DFT results

The reaction O-SiHCl2* + H2O → O-SiHCl(OH)* + HCl (co-reactant's ligand exchange; following O-H* + SiHCl3 → O-SiHCl2* + HCl; the grafted Si is bonded to one O of the surface) on hydroxylated α-cristobalite SiO2(101) with 4.9 single silanols per nm² (1.63 nm² cell) was studied in transition-state theory on HSE06-D3(BJ)//r2SCAN+rVV10 (remark: r2SCAN+rVV10 missed its lab check on barriers), where its log10 of the rate constant of crossing the barrier in s⁻¹ (from the adsorbed state, 300 °C) equals 7.7 and its log10 of the rate constant of crossing the barrier in s⁻¹ (from the adsorbed state, 400 °C) equals 8.4.

Within transition-state theory on r2SCAN+rVV10, the reaction Ge-H* + ZrCl4 → Ge-Cl* + ZrHCl3 (ligand's swap with surface hydrogen) on Ge(100)-(2×1) with H-Ge-Ge-H surface dimers (1.28 nm² cell) (remark: not checked against measurements; the products lie above the transition state) is found to have a log10 of the rate constant of crossing the barrier in s⁻¹ (from the adsorbed state, 300 °C) of 1.7 and a log10 of the rate constant of crossing the barrier in s⁻¹ (from the adsorbed state, 400 °C) of 3.3.